We ran HSE on Ni in an interstitial position in bixbyite In2O3 (Ia-3) (defect charge +2, spin magnetic moment 2 μB) and found that its Ni–In distance (2nd to 4th nearest In atoms) is 2.64 Å and its bond-stretching force constant between nickel and each of its 2nd to 4th closest indium atoms is 5.5 eV/Å².